Computed values

- diamond cubic Si, platinum–aluminum defect pair (Pt_{Si}–Al_{Si}), charge-state-specific ground-state geometry: HSE06 hybrid DFT (remark: the spin is unsure) ΔEf (q = -1, EF = E_VBM) at a hydrostatic volume change ΔV/V0 = -1.5% 17 meV, ΔEf (q = -1, EF = E_VBM) at a hydrostatic volume change ΔV/V0 = +1.5% -20 meV, ΔEf at -2% biaxial strain in the (001) plane, lowest-energy defect orientation, q = -1, EF = E_VBM -268 meV, ΔEf at +2% biaxial strain in the (001) plane, lowest-energy defect orientation, q = -1, EF = E_VBM -362 meV, formation enthalpy change of the defect in charge state -1 with uniaxial loading along [110] to -1% strain, preferred orientation, Fermi energy at the valence-band edge -133 meV, formation enthalpy change of the defect in charge state -1 with uniaxial loading along [110] to +1% strain, preferred orientation, Fermi energy at the valence-band edge -178 meV
- gas-phase reaction between B(CH3)3 and NH2 yielding B(CH2)(CH3)2 and NH3 by abstraction: transition-state theory with Eckart tunneling on CCSD(T)//ωB97X-D3(BJ) (remark: this method's rates of abstraction were about tenfold off measurements) log10 of the high-pressure-limit rate constant (cm³ molecule⁻¹ s⁻¹) at 100 °C -16.2, log10 of the high-pressure-limit rate constant (cm³ molecule⁻¹ s⁻¹) at 200 °C -15.5, log10 of the high-pressure-limit rate constant (cm³ molecule⁻¹ s⁻¹) at 300 °C -15.0, log10 of the high-pressure-limit rate constant (cm³ molecule⁻¹ s⁻¹) at 400 °C -14.6